First-principles data

When In₂LiS₃I (Cm, #8) is calculated with DFT-HSE06, the volume is 27.7 Å³ per atom.
When Ba5Bi4 (Cmce) (at 2 GPa) is calculated with CHGNet 0.3.0 (machine-learned potential), the volume is 41.3 Å³ per atom.